* HfS2Br2 in P-1: DFT (LDA) hole mass (harmonic mean over directions) 1.715 m_e
* Na2Li2SrP2 in R-3m: vdW-DF-cx hole mass (harmonic mean over directions) 0.414 m_e
* Cs2SrSn2SeS3 in Cm: DFT-r2SCAN (remark: doubtful) hole mass (harmonic mean over directions) 0.692 m_e
* CsKHgTe in F-43m: DFT-PBEsol hole mass (harmonic mean over directions) 0.762 m_e, shear modulus (Hill average) 6.76 GPa, Young's modulus (Hill average) 17.68 GPa, elastic constant C11 21.75 GPa, elastic constant C12 12.06 GPa
* HgPbS2 in Cm: DFT-PBEsol hole mass (harmonic mean over directions) 0.446 m_e
* InAl3As2Sb2 in Cm: DFT (LDA) hole mass (harmonic mean over directions) 0.189 m_e
* MgCd3STe3 in R3m: DFT-PBEsol hole mass (harmonic mean over directions) 0.190 m_e, shear modulus (Hill average) 13.60 GPa, Young's modulus (Hill average) 36.89 GPa, elastic constant C11 64.74 GPa, elastic constant C12 32.69 GPa
* Ca2MgTe2S in Immm: DFT-r2SCAN hole mass (harmonic mean over directions) 0.647 m_e